Computed values

formula  functional  remark  Ec − EF at the interface [eV]  EF − Ev at the interface [eV]
TiN/c-BN(001) Schottky contact  r2SCAN with HSE06 band edges  this method failed its lab check  2.37  3.42